First-principles data

| compound | space group | functional | formation energy [eV/atom] |
|---|---|---|---|
| Ru5CoAl6 | Cmmm | PET-OMat-S (machine-learned potential) | -0.62 |
| Zr4IrGa | I422 | PET-OMAD-S (machine-learned potential) | -0.54 |